Simulation summary

reduced-density amorphous InGaZnO4 (ρ = 5.53 g cm⁻³), Zn atom (bonded to 4 O; 3.98 Å from the defect) at an O vacancy holding one H (charge +1; as H on metal; the missing O was bonded to 3 Ga and 1 Zn; nearest metals Ga at 2.1 Å, Zn at 2.2 Å, Ga at 2.4 Å, Ga at 2.5 Å and Ga at 3.1 Å) by LAK on r2SCAN geometries (remark: such values missed their lab check; a learned potential made the glass; the structure isn't a minimum in HSE06) -> quadrupole coupling C_Q of ⁶⁷Zn -27.2 MHz